Calculated properties

tetragonal AuCuIn [I4/mmm], (001) surface, film thickness 20.4 Å by rMS-RPBEl (remark: doubtful: it includes the strain energy of another functional's geometry) -> surface energy 0.6 J/m2
wolframite-type MgMoO₄ [P2/c], Mo-site Ti, 1-in-4 replacement by PBEsol -> net spin moment of the cell 2 μB, largest spin moment on one atom 0.370 μB
monoclinic W₂Se₃Te [P2/m] by r2SCAN+D3(BJ) -> mean spacing of the layers 6.716 Å
CsCl-type CaCd by HSE06 -> computed band gap 0.0 eV
tetragonal Cr₃Si₄ [I4/mmm] by PET-OMat-S (machine-learned potential) -> elastic constant C44 194.4 GPa, Poisson's ratio (Hill average) 0.195, longitudinal speed of sound in a polycrystal 8.621 km/s, transverse speed of sound in a polycrystal 5.309 km/s, elastic Debye temperature 764.2 K
fergusonite LuNbO₄, Nb-site Sb, 1-in-4 replacement by HSE06 -> computed widest gap near the Fermi level 4.945 eV, computed gap between filled and empty levels 4.945 eV
orthorhombic Fe₃PdNi₄ [Pmma], Fe-site Co (site 3 of 3), 1-in-12 replacement by r2SCAN+rVV10 (remark: doubtful: it includes the strain energy of another functional's geometry) -> substitution energy 0.2 eV
orthorhombic Sr₅CaZn₆ [Cmmm] by AM05 -> lowest optical phonon at the zone centre (negative if imaginary) 53.38 cm⁻¹
Zr3O [P6322], Pb substituting for Zr, 1 in 18 by vdW-DF2 -> density of states within about 0.4 eV of the Fermi level 0.715 states/eV per atom
TiTe [Pnma], Br substituting for Te, 1 in 16 by HSEsol -> density of states within about 0.4 eV of the Fermi level 0.421 states/eV per atom
monoclinic Ta₅Cu [C2/m], (110) surface, film thickness 12.8 Å by SevenNet-l3i5 (machine-learned potential) -> surface energy 2.3 J/m2
monoclinic AuCuF₆ [P2₁/c], (010) surface, film thickness 5.5 Å by LDA (remark: doubtful: it includes the strain energy of another functional's geometry) -> surface energy 0.9 J/m2
4Hb-TaSe₂ by r2SCAN -> density of states within about 0.4 eV of the Fermi level 0.526 states/eV per atom
AuAlClBr3 [P1] by r2SCAN+D4 -> energy of formation -1.1 eV/atom
Fe7PdB4 [Immm], close pair by SevenNet-0 (machine-learned potential) -> interaction energy of the pair (negative for attraction) -0.439 eV
tetragonal Y₃Ni₂Zn [P4/mmm] by PBEsol -> lowest optical phonon at the zone centre (negative if imaginary) 61.64 cm⁻¹